silicon contacted by amorphous Ni₀.₅₀Si₀.₅₀ (sample 3) with Se in place of Si at site 1 of plane 1 (4 neighboring Si atoms)
functional: r2SCAN
excess volume introduced by the dopant: 5.57 Å3
residual ΔE after dopant removal: 0.0015 eV
magnitude of the residual volume change ΔV_res after dopant removal: 0.41 Å3

silicon contacted by amorphous Ti₀.₃₃Si₀.₆₇ (sample 4) with P in place of Si at site 1 of plane 3 (4 neighboring Si atoms)
functional: r2SCAN
excess volume introduced by the dopant: -3.43 Å3
residual ΔE after dopant removal: 5e-05 eV
magnitude of the residual volume change ΔV_res after dopant removal: 0.24 Å3